monoclinic YNbF6 (Pm)
functional: r2SCAN
volume per atom: 15 Å³ per atom

monoclinic IrIBr2 (C2/m), ISPIN = 1
functional: r²SCAN+rVV10
volume per atom: 29 Å³ per atom

monoclinic YBiHfO5 (P2_1/c)
functional: r²SCAN+rVV10
volume per atom: 14 Å³ per atom

tetragonal Fe3IrCd (P4/mmm)
functional: r2SCAN
volume per atom: 14 Å³ per atom

tetragonal Ti2Mn4AlSi (P4/mmm)
functional: r2SCAN
volume per atom: 13 Å³ per atom

orthorhombic ZrMoMn (Imma), ISPIN = 1
functional: r2SCAN
volume per atom: 16 Å³ per atom

cubic Cu23BeAl8 (Fm-3m)
functional: r2SCAN
volume per atom: 12 Å³ per atom

triclinic Sc3GaO4 (P-1)
functional: r2SCAN
volume per atom: 13 Å³ per atom

InNb2O6 (C2/m)
functional: r2SCAN
volume per atom: 14 Å³ per atom

monoclinic MgAl2TeSe3 (P2/m)
functional: r²SCAN+rVV10
volume per atom: 26 Å³ per atom

orthorhombic Li2PO3F (Pnma)
functional: HSE06
volume per atom: 11 Å³ per atom

NiPd2Zn (P4/mmm)
functional: r2SCAN
volume per atom: 13 Å³ per atom

hexagonal SmCo4B (P6/mmm)
functional: r2SCAN
volume per atom: 13 Å³ per atom

cubic Fe5Rh8Si3 (Pm-3m)
functional: r2SCAN
volume per atom: 13 Å³ per atom

cubic CaIrO3F (Pn-3)
functional: r2SCAN
volume per atom: 12 Å³ per atom

PdGeO4 (P2/m)
functional: r2SCAN
volume per atom: 10 Å³ per atom